Computed values

r2SCAN+SOC predicts that holes in C-type O3Sc2 has a thermopower at 900 K for a doping level of 1e+18 cm⁻³ of 825 μV K⁻¹, a thermopower at 900 K for a doping level of 1e+19 cm⁻³ of 626 μV K⁻¹, a thermopower at 900 K for a doping level of 1e+20 cm⁻³ of 428 μV K⁻¹ and a thermopower at 900 K for a doping level of 1e+21 cm⁻³ of 227 μV K⁻¹. HSE06+SOC predicts that electrons in CaYCuTe2Se [Cmcm] has a thermopower at 900 K for a doping level of 1e+18 cm⁻³ of -556 μV K⁻¹, a thermopower at 900 K for a doping level of 1e+19 cm⁻³ of -369 μV K⁻¹, a thermopower at 900 K for a doping level of 1e+20 cm⁻³ of -184 μV K⁻¹ and a thermopower at 900 K for a doping level of 1e+21 cm⁻³ of -61 μV K⁻¹. HSE06+SOC predicts that holes in AgOTeY [P4/nmm] has a thermopower at 900 K for a doping level of 1e+18 cm⁻³ of 712 μV K⁻¹, a thermopower at 900 K for a doping level of 1e+19 cm⁻³ of 515 μV K⁻¹, a thermopower at 900 K for a doping level of 1e+20 cm⁻³ of 324 μV K⁻¹ and a thermopower at 900 K for a doping level of 1e+21 cm⁻³ of 147 μV K⁻¹. r2SCAN+SOC predicts that electrons in B2Cd3O6 [Pnnm] has a thermopower at 900 K for a doping level of 1e+18 cm⁻³ of -512 μV K⁻¹, a thermopower at 900 K for a doping level of 1e+19 cm⁻³ of -316 μV K⁻¹ and a thermopower at 900 K for a doping level of 1e+20 cm⁻³ of -139 μV K⁻¹.